DFT results

compound  case  method  remark  log10(equilibrium coverage) of the molecularly adsorbed species at 250 °C, as a fraction of sites and with reactions neglected
dried non-crystalline SiO2 featuring exposed, strained Si sites and free OH groups at an areal density of 1.4 nm⁻²  B2H6 adsorbed, lateral cell area 1.45 nm², under 10 Pa of gas  transition-state theory on r²SCAN+rVV10  not checked against measurements; one patch of a glass that a learned potential made; the slab has a lower form  -7.1